{"formula": "dried a-SiO2 substrate with strained Si exposed at the surface and free OH at 1.4 groups/nm²", "case": "reaction [C6H5N]H* + MoO2Cl2 → [C6H5N]MoO2Cl* + HCl at a full inhibitor layer of aniline (bound by aniline → C6H6N* + H*; 1.4 per nm²), 1.45 nm² slab cell, gas phase at 10 Pa", "xc": "transition-state theory on optB88-vdW//r2SCAN+rVV10", "remark": "not checked against measurements; one patch of a glass that a learned potential made; the slab has a lower form; with estimated vibrations", "Arrhenius activation energy of the reaction from the adsorbed state (400 °C) [eV]": 1.18, "log10 of the rate constant of the reaction from the adsorbed state in s⁻¹ (400 °C)": 4.4, "log10 of the reverse rate constant in s⁻¹ (400 °C)": 9.0, "log10 of the reaction probability per collision (400 °C)": -8.6}